First-principles data

GaInSe₂ [P6̄m2, #187], ε_biax = -0.8% in the (0001) plane
functional: HSE06@PBE
computed smallest direct gap: 1.423 eV